crystal, symmetry, functional, remark, highest-frequency Γ mode without LO–TO splitting [1/cm]
CuTe₂Y, P2/m, PBEsol, without LO-TO splitting, 186